DFT results

## CaRhAsF [P4/nmm], (101) surface, film thickness 10.8 Å
hybrid DFT (HSE06) results
electronic DOS in a window of about ±0.2 eV centered on the Fermi energy: 0.123 states/eV per atom